When V_O + 2F near the interface of a-Al2O3 on bixbyite In2O3(001) (at a depth of 0.1 Å in amorphous Al2O3 from interface 1) is calculated with HISS (remark: one site in one model; shallow levels aren't counted), the stable charge across the gap of bixbyite In2O3 is 0.00 e.